Compound  System  Method  Remark  Result
Mo6 cluster on Al(111)  energetically best mounded or standing shape  r²SCAN+rVV10  -  shortest Mo-Mo distance within the cluster 2.36 Å; shortest distance to a surface Al atom 2.53 Å; net Hirshfeld spin moment on the cluster 0.0 μB; adhesion energy against the free cluster frozen in this shape (positive if bound) 12.62 eV
a 4-atom Mo cluster on bare TiN(111), ending in Ti  lowest heaped or upright form  PBEsol  includes a change of the slab's own moment; the slab's magnetism may be an artefact  shortest Mo-Mo distance within the cluster 2.28 Å; shortest distance to a surface Ti atom 2.63 Å; net Bader charge on the cluster -1.63 e; net Hirshfeld spin moment on the cluster 0.0 μB; adhesion energy against the free cluster frozen in this shape (positive if bound) 13.33 eV
6-atom Mo cluster on bare Si0.5Ge0.5(100), with buckled dimers (p(2×2))  energetically best mounded or standing shape  r²SCAN+rVV10  may include a change of the surface itself; an atom lies within the surface  shortest Mo-Mo distance within the cluster 2.39 Å; shortest distance to a surface Si atom 2.46 Å; net Hirshfeld spin moment on the cluster 0.0 μB; adhesion energy against the free cluster frozen in this shape (positive if bound) 14.69 eV
Mo6 cluster on Ti(0001)  energetically best mounded or standing shape  PBEsol  the program warned about an electronic state; the slab's magnetism may be an artefact  shortest Mo-Mo distance within the cluster 2.30 Å; shortest distance to a surface Ti atom 2.38 Å; net Hirshfeld spin moment on the cluster 0.0 μB; adhesion energy against the free cluster frozen in this shape (positive if bound) 20.08 eV